Simulation summary

HAlO2, ultrathin sheet, +2.4% in-plane uniaxial strain perpendicular to the shortest lattice vector, other dimensions fixed; revPBE; electron effective mass: 0.54 mₑ
YInN2 in C2/m; PBEsol; minimum first-shell distance around Y: 2.336 Å; distance from yttrium to the furthest atom in its first coordination sphere: 2.461 Å
Sb2Te3, sheet, -1.5% biaxial strain in its plane; PBE; lowest optical phonon frequency at Γ (imaginary shown as negative): 45.69 cm-1
FeB-type LaSi in Pnma, at 1 GPa; PBE+D4; DOS within ~0.2 eV of EF: 0.822 states/eV per atom
NaLiS2 in P63/mmc, (0001)-plane biaxial strain: -1.5%; revTPSS; calculated Eg^dir: 0.995 eV
W2Ge in Ibam; r²SCAN; heat of formation: 0.34 eV/atom
wurtzite GaP in P63mc, on the lattice of AlP; revPBE+D3(BJ); shear modulus (VRH average): 49.49 GPa; Hill-averaged Young's modulus: 126.8 GPa; c11: 169.1 GPa; c12: 68.11 GPa; c13: 48.75 GPa; vs lab value: unstrained GaP (F-43m): shear modulus 56.5 GPa, Young's modulus 142 GPa
Sc3AlN4 in Pm, (010)-plane biaxial strain: -1%; HSE06; calculated Eg^dir: 2.767 eV
Sr2RuSnO6 in I4/m; PBE; DOS within ~0.2 eV of EF: 0.494 states/eV per atom; degree of spin polarisation around EF: -99.92 %; maximum site-projected spin moment: 1.402 μB
AlCu in P-6m2, [1-100] axis strained uniaxially by -2%; EAM (force field); strain-induced change in total energy: 2.222 meV/atom; axial stress under uniaxial loading (tensile positive): -2.887 GPa
Ga4PAs2Sb in P3m1; revPBE+D3(BJ) (remark: doubtful: it includes the strain energy of another functional's geometry); heat of formation: -0.19 eV/atom
MgZnGe2O6 in R3, [11-20] axis strained uniaxially by -1.6%; PBEsol; V/N: 9.8 Å3/atom
B2 LiMg; r²SCAN+D3(BJ); c44: 31.65 GPa; ν (Hill average): 0.223; polycrystalline longitudinal elastic wave velocity vl: 6.322 km s⁻¹; S-wave velocity of the polycrystalline material: 3.773 km s⁻¹; Debye temperature (elastic): 461.2 K
GeBiSb3Te7 in P3m1, (0001)-plane biaxial strain: +1.5%; r²SCAN+rVV10; perpendicular strain ε⊥ along the (0001) normal: -1.665 %
AgAlO2 in P63/mmc, (0001)-plane biaxial strain: +3%; PBE0@PBE; calculated energy gap: 3.62 eV; vs lab value: unstrained AgAlO2 (orthorhombic β, Pna21): band gap 2.95 eV
Pb3SSe2 in P-3m1; PBE; heat of formation: -0.55 eV/atom